Simulation summary

Task: estimate the hybrid DFT (HSE06) result for InGa7Al2As2Sb8 in Pm (remark: doubtful: it includes the strain energy of another functional's geometry).
Answer: energy of mixing from In4AlAsSb4 and Ga4AlAsSb4 in the R3m structure 9.815 meV/atom

Q: What does DFT (r2SCAN) give for monoclinic AlGaIn3AsSb4 in Pm, monoclinic?
A: The energy of mixing from In4AlAsSb4 and Ga4AlAsSb4 in the R3m structure is 15.62 meV/atom.